1. ordered inverse spinel magnesium gallium oxide (P4122, no. 91), (110) face, terminated by a half-occupied layer of Ga, with MgGaO4 beneath, from the bulk band edges: r2SCAN meta-GGA electron affinity 2.93 eV